Computed values

[r2SCAN] YAuSe2 in Ama2: avg. Bader charge (Y) = 1.93 e, avg. Bader charge (Au) = -0.15 e, avg. Bader charge (Se) = -0.89 e